We ran HSE on NiGeO3 (#148) and found that its volume per atom is 9.6 Å3/atom.
When GaOsNbSr (#216) is calculated with r²SCAN, the volume per atom is 18.3 Å3/atom.
When MoZr3Si2Ge2 (#25) is calculated with r²SCAN, the volume per atom is 17.9 Å3/atom.
When ordered Sb2Se2Te0.5S0.5 (#10) ((001) in-plane biaxial strain of -1.5%) is calculated with rev-vdW-DF2, the volume per atom is 27.8 Å3/atom.